Computed values

Mn3CoO8 (space group No. 166), calculated at 300 K by r²SCAN+U+rVV10 => median speed of heat-carrying phonons along the lowest-κ direction 1.7 km s⁻¹, median lifetime of phonons carrying heat along the worst-conducting direction 38 ps
SrSbO2Cl (space group No. 63), calculated at 600 K by r2SCAN meta-GGA => median speed of heat-carrying phonons along the lowest-κ direction 1.7 km s⁻¹, median lifetime of phonons carrying heat along the worst-conducting direction 6.6 ps
BaP4Te2 (space group Pnma), at 300 K by r²SCAN+rVV10 => median speed of heat-carrying phonons along the lowest-κ direction 1.1 km s⁻¹, median lifetime of phonons carrying heat along the worst-conducting direction 12 ps
RbPtS2O8 (space group No. 2), calculated at 600 K by r2SCAN meta-GGA => median speed of heat-carrying phonons along the lowest-κ direction 1.0 km s⁻¹, median lifetime of phonons carrying heat along the worst-conducting direction 2.4 ps